First-principles data

Calculations on Sn2Ge2Te3Se in Pm with rev-vdW-DF2 yield a ΔH_mix relative to SnGeSe₂ (Pmn21) and SnGeTe₂ (Pmn21) of 16.36 meV/atom.